δ-Pd2Al3 (P-3m1, No. 164), +2% (11-20) biaxial strain
functional: r2SCAN
softest optical mode frequency at q = 0 (negative if unstable): 135.2 1/cm

As2 In4 P1 Sb1 (I-4, No. 82)
functional: PBEsol
B0: 54 GPa